We ran DFT-PBEsol on ordered Mo0.5W0.5O3 [Pma2] (remark: doubtful) and found that its electron band mass is 0.37 mₑ.
When TaSi [Pnma] (uniaxial strain ε = +1% along [001]) is calculated with r²SCAN+SOC, the average volume per atom is 15.2 A^3/atom.
When AgReF6 [R-3] is calculated with WC, the average volume per atom is 13.9 A^3/atom.
When wurtsalt ZrZnN2 [P3m1] is calculated with DFT-r2SCAN, the lattice parameter along the a axis is 3.281 Å, the lattice parameter c is 5.283 Å, the ρ is 6.225 g/cm3, the average nearest-neighbour interatomic distance is 2.039 Å, the shortest bond length from Zr to its first coordination sphere is 2.132 Å and the largest Zr–ligand distance in the first coordination shell is 2.333 Å.